First-principles data

crystal & case & method & net spin within the atom's Voronoi cell [electrons] \\
\hline
Si & Au–C defect pair (Au_Si–C_Si), charge 0, spin 1/2, about Cs symmetry, nucleus: C with 3 Si at 1.93 Å and 1 Au at 2.23 Å, part of the defect, 4.08 Å from the atom with the most spin & r2SCAN on HSE06 geometries & 0.015 \\